First-principles data

We ran finite-field PBEsol on those unreacted O-H bonds that were held in place (4 per cell) around the step Si-O-H* + HfCl4 → Si-O-HfCl3* + HCl (earlier: SiCl4 binds at O-H and loses Cl as HCl, then H2O replaces the grafted group's Cl with OH, releasing HCl (three times)) on (101) surface of α-cristobalite SiO2 with 4.9 Q³ silanols/nm² (1.6 nm² surface cell) (remark: not checked against measurements; each bond is taken as a local mode) and found that its summed infrared intensity of their stretches (before the step, field normal to the surface) is 35 km/mol.